Calculated properties

Formula	Space group	Case	Method	Result
Mn3O2(BO3)	Pbam	-	r2SCAN+U	G 53 GPa; modulus of elasticity in tension 143 GPa
Pr2Pa2O7	Fd-3m	neutral O vacancy, O-rich	r²SCAN	defect formation energy 6.36 eV
Cd<sub>2</sub>SiS<sub>4</sub>	I-4	-	G0W0@r2SCAN (with r2SCAN's spin-orbit coupling added)	computed lowest direct energy gap at the G0W0 level including spin–orbit interaction 3.79 eV; computed direct QP gap minus fundamental QP gap (G_0W_0, SOC included) 0.27 eV
Ti3Pd7	Pmmm	-	r²SCAN	E<sub>f</sub> -0.60 eV per atom
YGa	Pm-3m	-	r2SCAN with the RPA's correction	mean energy of a vacancy set including the random-phase approximation correction 1.16 eV
Dy<sub>2</sub>InTe	Cmcm	-	r²SCAN	mean atomic volume 28.3 Å^3/atom
Ti3N2	R-3c	(01-15) surface	r²SCAN	WF 3.18 eV
(100) Ho<sub>2</sub>TeSe<sub>2</sub> surface	Fddd	-	r2SCAN+rVV10	surface energy γ 0.60 J/m2